Computed values

- Cs₃TaTe₄ in Pnma, temperature: 300: Boltzmann equation in PET-MAD, on a structure that the potential relaxed and DFT didn't average phonon linewidth-to-frequency ratio at room temperature from the Boltzmann transport equation with a machine-learned interatomic potential 11.26 %
- La₆Al₁₆Sn₁₆Sb₂₁ in P3̄m1, gap: HSE06, wavelength: 365, period: 100, width: 30, height: 150: r2SCAN, with independent particles film refractive index at 365 nm 3.90, Im(ñ) of the film at 365 nm 2.35
- InGa2Al2Sb5 in C2: r2SCAN+rVV10 theoretical band-gap energy 1.0 eV
- Zr₈ON₇ in Fm3̄m: r²SCAN theoretical band-gap energy 0.0 eV
- ScCuSn in F-43m: r²SCAN volume 20 Å^3/atom
- Zr₂CS₂ in P3̄m1: r2SCAN+rVV10 shear modulus G 28 GPa, modulus of elasticity 72 GPa
- KInW2O8 in P-3m1: r²SCAN shear modulus G 18 GPa, modulus of elasticity 47 GPa
- Ga₂GeTe₄ in I4: r2SCAN+rVV10 E_f -0.2 eV/atom
- BaLaAlO₄ in P2₁2₁2₁, temperature: 600: HSE06 HSE06 lattice thermal conductivity κ_lat in the c direction at 600 K from the phonon Boltzmann equation 1.32 W/(m·K)
- BaHfP₂ in I4̄2d: HSEsol volume 29 Å^3/atom
- CaAlBS₄ in Ama2: r²SCAN bulk elastic modulus 48 GPa
- RbAuAl₂Te₄ in I4₁/acd: r²SCAN volume 36 Å^3/atom